{"compound": "layered LiCrO2", "space_group": "R-3m", "system": "at 300 K", "method": "r2SCAN+U", "lattice thermal conductivity κL in the a direction [W/(m K)]": 20, "κ_lat (b axis) [W/(m K)]": 20, "c-axis phonon thermal conductivity kph [W/(m K)]": 5.4}
{"compound": "GeVF4", "space_group": "Pmn21", "method": "HSE", "electronic dielectric constant": 2.79, "refractive index": 1.67, "optical birefringence": 0.046, "sub-bandgap reflectance": 0.063, "electronic part of the polarisability (αel) [Å³ per formula unit]": 7.39}
{"compound": "BiSbS3", "space_group": "Pnma, no. 62", "method": "r2SCAN+rVV10", "pressure derivative of the highest mode frequency [cm-1/GPa]": -4.5, "−d ln ω_max/d ln V": -0.40, "minimum of −∂ln ωi/∂ln V over modes with ωi ≥ 50 cm-1": -1.12, "bulk modulus [GPa]": 28}
{"compound": "Ag6SbAsS6", "space_group": "R3, no. 146", "method": "r2SCAN + spin-orbit coupling", "undoped thermopower S at 600 K with relaxation time inversely proportional to the DOS [μV K⁻¹]": 377, "undoped thermopower S at 900 K with relaxation time inversely proportional to the DOS [μV K⁻¹]": 352}
{"compound": "CrZrSbO6", "space_group": "P42nm, no. 102", "system": "at 600 K", "method": "r2SCAN+U", "lattice thermal conductivity (kL) [W/(m K)]": 7.7, "lattice thermal conductivity κ_pure of isotopically pure material [W/(m K)]": 7.8, "polycrystalline lattice thermal conductivity (100 nm grain size) [W/(m K)]": 5.5, "phononic thermal diffusivity [mm²/s]": 2.4, "volumetric heat capacity at constant volume [MJ/(m³ K)]": 3.29, "heat-capacity-weighted anharmonic linewidth (% of frequency)": 2.4}
{"compound": "Ti3SeCl7", "space_group": "P3", "method": "r2SCAN+U+rVV10", "gravimetric heat capacity at constant volume (298 K) [kJ/(kg K)]": 0.536}
{"compound": "ε-dititanium nitride", "space_group": "P42/mnm, no. 136", "method": "r²SCAN", "Ti RMS displacement per axis at 298 K [angstrom]": 0.058, "N RMS displacement per axis at 298 K [angstrom]": 0.060}
{"compound": "SrNiOS", "space_group": "P4/nmm", "method": "r²SCAN", "Sr RMS displacement per axis at 298 K [angstrom]": 0.109, "Ni RMS displacement per axis at 298 K [angstrom]": 0.091, "O RMS displacement per axis at 298 K [angstrom]": 0.116, "S RMS displacement per axis at 298 K [angstrom]": 0.095}